DFT results

Formula, Space group, Case, Theory, Result
orthorhombic silver indium sulfide, -, "(110) surface plane, terminated by AgS over AgS and InS", r2SCAN, outward shift δz of outer S atoms with respect to mid-slab 0.28 Å; outward shift δz of outer Ag atoms with respect to mid-slab -0.65 Å
PdTe2 (palladium ditelluride), "P-3m1, No. 164", "(0001) surface plane, terminated by Te over Pd", r²SCAN+rVV10, outward shift δz of outer Te atoms with respect to mid-slab -0.02 Å
Ca5Pt2, "C2/c, No. 15", "(001) surface plane, terminated by a half layer of Ca over Ca and CaPt", r2SCAN, outward shift δz of outer Ca atoms with respect to mid-slab -0.24 Å
Au2Ga2Sn, "P63/mmc, No. 194", "(10-11) surface plane, terminated by Ga over GaSn", r2SCAN, outward shift δz of outer Ga atoms with respect to mid-slab -0.03 Å
RbAuO, "I4/mmm, No. 139", "(110) surface plane, terminated by Rb2AuO2 over 2 Au", r2SCAN, outward shift δz of outer O atoms with respect to mid-slab 0.00 Å; outward shift δz of outer Au atoms with respect to mid-slab 0.01 Å; outward shift δz of outer Rb atoms with respect to mid-slab 0.06 Å
MnSnF4, P-1, "(1-10) surface, ending in half a plane of Sn2F2 over F", r²SCAN+U, outward shift δz of outer Sn atoms with respect to mid-slab -0.08 Å; outward shift δz of outer F atoms with respect to mid-slab 0.01 Å
MnFe2B4, "Immm, No. 71", "(011) surface plane, terminated by a half layer of Mn over B", r2SCAN, outward shift δz of outer Mn atoms with respect to mid-slab -0.16 Å
cubic perovskite BaNbO3, -, "(110) surface plane, terminated by a half layer of O over BaNbO", r2SCAN, outward shift δz of outer O atoms with respect to mid-slab -0.28 Å
YSbF8, "P21/m, No. 11", "(100) surface plane, terminated by F over a half layer of F and Sb", r2SCAN, outward shift δz of outer F atoms with respect to mid-slab 0.03 Å
C3H3F3NNaO3S, Pnma, "(100) surface, ending in HF over 2 F", r²SCAN+rVV10, outward shift δz of outer F atoms with respect to mid-slab -0.01 Å; outward shift δz of outer H atoms with respect to mid-slab 0.02 Å
CsB3O5 (cesium triborate), "P212121, No. 19", "(001) surface plane, terminated by a half layer of O over B, a half layer of O, O, Cs, B, B, O, O, O, O, B, B, Cs, O, 2 O, B, B, 2 O and O", r2SCAN, outward shift δz of outer O atoms with respect to mid-slab -0.73 Å
YAg(CO3)2, C2/c, "(11-1) surface, ending in O over CO, O, Ag, O and YCO2", r2SCAN, outward shift δz of outer O atoms with respect to mid-slab -0.79 Å